hydroxylated monoclinic ZrO2(-111), with 4.5 bridging OH per nm², I atom (bonded to Hf; one of 2 alike) of intact adsorbed HfI4, coverage 0.75 per nm² by r²SCAN+rVV10 (remark: a bond of the surface opens) → bond length I-Hf 2.79 Å, height above the adsorbate-free surface's top heavy atom 4.0 Å